Al2MnCu (P4/mmm), (110) surface, 8.0 Å film by GGA-PBEsol (remark: doubtful: it includes the strain energy of another functional's geometry) → surface energy 1.8 J m-2
NaPSr (P-62m, hexagonal) by MACE-MPA-0 (machine-learned potential) → E_form -0.8 eV per atom